Simulation summary

MACE-MPA-0 (machine-learned potential) run on (100) epsilon-Ag₃Sn surface, 7.3 Å thick film finished: surface formation energy = 0.6 J/m^2
PET-OMat-S (machine-learned potential) run on (100) tetragonal Cu₂Zn surface in I4/mmm, 5.3 Å thick film finished: surface formation energy = 1.4 J/m^2
DFT-PBE run on KO3Br in R3m, (11-20) surface, 6.0 Å film finished: surface formation energy = 0.1 J/m^2
DFT-PBEsol run on (001) monoclinic Co₂Cu surface in P2/m, 6.1 Å thick film finished: surface formation energy = 2.0 J/m^2